Compound; Symmetry; Theory; Vzz at the Pb nucleus [×10²¹ V/m²]; EFG asymmetry (Pb); Vzz at the Al nucleus [×10²¹ V/m²]; EFG asymmetry (Al); Al NQCC (absolute value) [MHz]; Position of the highest-frequency peak in the aluminum NQR spectrum [MHz]
PbAlTeO6; P-31c; r2SCAN meta-GGA; -8.05; 0.00; 0.66; 0.00; 2.33; 0.698